Computed values

[r2SCAN+rVV10] SF4 adsorbed at the bare (110) facet of NiAl, adsorbed without dissociation, 1.08/nm² (remark: at best metastable, as a reacted form is lower in r2SCAN+rVV10): min. nonbonded d(S···Ni), S in adsorbate, Ni in surface = 3.31 Å, largest change in sulfur-fluorine bond length on adsorption = 0.020 Å